Calculated properties

Q: What does rev-vdW-DF2 give for the band of the twist of CH2 bonded to two C (mixed with the bend of CH bonded to two C and Ir; wag of CH2 bonded to two C; 5 modes per cell) at the reacting site after the step O-H* + Ir(EtCp)(cod) → O-Ir(cod)* + EtCpH (cod = 1,5-cyclooctadiene) on OH-terminated α-cristobalite SiO2(101) with 4.9 single Si-OH groups per nm² (lateral cell size 1.6 nm²) (remark: such values missed their lab check in r2SCAN+rVV10; the product may have lower forms)?
A: The intensity-weighted band center in the harmonic approximation is 1174 cm⁻¹.